Ga3AlAs4 (Cm, #8), (010)-oriented surface, 9.9 Å slab | LDA | electron affinity (EA) 4.1 eV
CdZnS2 (P3m1, #156), (11-20)-oriented surface, 5.9 Å slab | HSE03 | electron affinity (EA) 3.4 eV
low cristobalite (SiO2), (001)-oriented surface, 5.3 Å slab | PBEsol | electron affinity (EA) 4.6 eV [observed: SiO2 (phase not stated): electron affinity = 0.9 eV]
WSSe (C2/m, #12), nanosheet, 2 ML | rev-vdW-DF2 | electron affinity (EA) 4.0 eV